Calculated properties

We ran r2SCAN on zinc in fcc copper at the (111)/(-1-15)[1-10] asymmetric tilt boundary (Σ = 9) (1 solute atom per 1.00 nm²) (remark: not checked against measurements) and found that its segregation energy to the free surface, referenced to a substitutional solute in bulk Cu, most favourable site on either fracture surface (negative favours segregation) is -0.29 eV.